DFT results

Crystal  Symmetry  Case  Theory  Remark  Result
PtIrLa₃(100) surface  C2/m, monoclinic  t_film = 14.2 Å  HSE06  doubtful: it includes the strain energy of another functional's geometry  specific surface energy 0.76 J/m2
Ga₄N₃As  Pmn2₁, orthorhombic  Va_N⁰ (site 2 of 3), supercell of 32 atoms  r2SCAN  -  average DOS within approximately ±0.4 eV of the Fermi level 0.127 states/eV per atom
Mn₃TaTi₂  P4/mmm, tetragonal  -  PET-OMat-S (machine-learned potential)  -  C44 49.07 GPa; Poisson's ratio νH in the Hill approximation 0.332; vL (polycrystal) 5.469 km/s; polycrystalline shear wave velocity 2.745 km/s; Debye characteristic temperature from elastic data 383.4 K
beta-GaSe  P63/mmc  Ir substituting for Ga, 1 in 16  LDA  doubtful: it includes the strain energy of another functional's geometry  ΔE_sub 2.54 eV
TlHgRbCl₆  P312, trigonal  -  OFR2  -  conduction-band effective mass 0.82 m0
Ir₄Sr₃Ba  Pm, monoclinic  -  optB88-vdW  doubtful: it includes the strain energy of another functional's geometry  formation energy referenced to the Pnma phases of BaIr and SrIr 4.737 meV atom⁻¹
Cd₃SSeTe(010) surface  Cc, monoclinic  t_film = 3.8 Å  LDA  -  VBM depth below vacuum 5.83 eV
KRb₃H₄  Pm3̄m, cubic  Va_H⁰ (next to 6 Rb), supercell of 32 atoms  LDA  -  total spin moment per cell 1 μ_B; largest atomic spin magnetic moment 0.014 μ_B
Y₃MgN  Pm3̄m, cubic  Oᵢ⁰, supercell of 40 atoms  optB88-vdW  -  average DOS within approximately ±0.4 eV of the Fermi level 0.821 states/eV per atom
TiFe4Zn  F-43m  Mg substituting for Zn, 1 in 4  BEEF-vdW  doubtful  average DOS within approximately ±0.4 eV of the Fermi level 0.863 states/eV per atom; spin polarisation near the Fermi level -14.16 %; total spin moment per cell 24.62 μ_B; largest atomic spin magnetic moment 1.870 μ_B
SnHf₃S₄Se₂Te₂  Cm, monoclinic  -  r2SCAN+D3(BJ)  -  average distance d_avg from Hf to the 6 nearest atoms 2.668 Å; average distance d_avg from Sn to the 6 nearest atoms 2.703 Å
tungsten digermanide(101) surface  I4/mmm, tetragonal  t_film = 15.3 Å  HSE06  doubtful: it includes the strain energy of another functional's geometry  specific surface energy 1.72 J/m2
Bi₄Y₃La₅As₂Te₂  Cm, monoclinic  -  HSE06  -  calculated bandgap 0.00 eV
Ni₄LaSi₂(101) surface  I4/mcm, tetragonal  t_film = 12.8 Å  r2SCAN+rVV10  -  work function 3.66 eV
SnCr₁₂Si₃  Fm3̄, cubic  -  PBEsol+DMFT  -  maximum dynamically screened moment of a d shell in the paramagnetic state 0.125 μ_B; instantaneous d-shell moment (maximum over sites) 1.949 μ_B; quasiparticle mass enhancement 1/Z 1.268
Ga₃Ag₃Ca(010) surface  P2₁/m, monoclinic  t_film = 10.9 Å  HSE12s  -  work function 3.83 eV
SnSc₃  Pm3̄m, cubic  -  PET-OMAD-S (machine-learned potential)  -  E_f -0.48 eV atom⁻¹
Ga₄CoIrSc₂(010) surface  Amm2, orthorhombic  t_film = 6.1 Å  HSE06  -  average DOS within approximately ±0.2 eV of the Fermi level 0.570 states/eV per atom
Co₂MnMo  P4/mmm, tetragonal  Hᵢ⁰, supercell of 32 atoms  r2SCAN  doubtful  average DOS within approximately ±0.4 eV of the Fermi level 0.675 states/eV per atom; spin polarisation near the Fermi level 4.99 %; total spin moment per cell 1.075 μ_B; largest atomic spin magnetic moment 3.239 μ_B
Ta₂Ba₄O₉  P6₃/m, hexagonal  Ru_Ta, on 1 of 4 sublattice sites  r2SCAN  -  unit-cell edge length a 6.059 Å; unit-cell edge length c 16.54 Å; mean distance between the dopant and its 3 nearest neighbours 1.878 Å; relative change in volume per atom -1.135 %
Sc₃Te₄  Cmmm, orthorhombic  Br_Te (5-fold site), on 1 of 16 sublattice sites  PBEsol  -  ΔE_sub -0.04 eV
Co₂CaP₂  P3₂21, trigonal  Ru_Co (site 2 of 2), on 1 of 12 sublattice sites  r2SCAN  -  unit-cell edge length a 6.378 Å; unit-cell edge length c 6.545 Å; mean distance between the dopant and its 4 nearest neighbours 2.245 Å; relative change in volume per atom 1.528 %
Mo₂W₃NbC₃  P3m1, trigonal  Mn_Nb, on 1 of 4 sublattice sites  mBEEF  doubtful: it includes the strain energy of another functional's geometry  ΔE_sub 1.85 eV
Bi₂CoScZr₂Hf₃  Ama2, orthorhombic  -  PBEsol  -  calculated bandgap 0.00 eV